Calculated properties

As on Ga's site near the interface of Al2O3 on cation-terminated In0.5Ga0.5As(001), 3.1 Å into the In0.5Ga0.5As from interface 1, the upper cation-terminated (001) face of In0.5Ga0.5As against Al2O3
functional: HISS
remark: one site in one model; the defect moves or rebonds away from this site; the same calculation in HSE06 missed its lab check
thermodynamic charge transition level ε(+1/0) referenced to the In0.5Ga0.5As valence band maximum: 0.54 eV